monoclinic As$_{3}$Be$_{2}$Ge$_{2}$P (space group #5) by r2SCAN -> C44 74.9 GPa, C55 56.6 GPa, C66 73.9 GPa, C15 -12.9 GPa, C25 -0.4 GPa, C35 13.7 GPa
Ca2Au2In3Al (space group Cm) by r2SCAN -> C11 115 GPa, C12 40.5 GPa, C13 36.2 GPa, C22 123 GPa, C23 58.9 GPa, C33 99.8 GPa
rhombohedral La-Rh-Pd-Ga compound LaRhPd$_{2}$Ga$_{4}$ (space group #166) by r2SCAN -> C11 201 GPa, C12 95.6 GPa, C13 70.8 GPa, C33 139 GPa, C44 51.3 GPa, C14 -28.9 GPa
monoclinic Zn(NO$_{3}$)$_{2}$·2H$_{2}$O (space group #14) by r2SCAN+rVV10 -> C11 65.6 GPa, C12 15.3 GPa, C13 19.9 GPa, C22 47.0 GPa, C23 26.1 GPa, C33 53.2 GPa
Ga$_{2}$La$_{4}$O$_{9}$ cuspidine by r2SCAN -> C11 190 GPa, C12 89.1 GPa, C13 79.1 GPa, C22 199 GPa, C23 85.2 GPa, C33 156 GPa
orthorhombic AgC$_{4}$F$_{2}$N$_{4}$P (space group #57) by r2SCAN -> C11 9.3 GPa, C12 7.4 GPa, C13 12.0 GPa, C22 22.9 GPa, C23 14.3 GPa, C33 23.4 GPa
monoclinic hafnium chromium antimonide HfCrSb$_{4}$ (space group #8) by r2SCAN -> C46 5.5 GPa
Y2NiPtC (space group P4/mmm) by r2SCAN -> C11 225 GPa, C12 66.2 GPa, C13 66.3 GPa, C33 324 GPa, C44 36.8 GPa, C66 54.8 GPa